| crystal | symmetry | case | theory | result |
|---|---|---|---|---|
| InGaAsSb | R3m | under biaxial strain of +1% in the (0001) plane | PBE | energy relative to the unstrained cell 1.823 meV/atom; mean in-plane stress, positive in tension 1.012 GPa |
| WMoS$_3$Se | P3m1 | under biaxial strain of -4.5% in the (0001) plane | HSE06@PBE | calculated band gap 1.4 eV |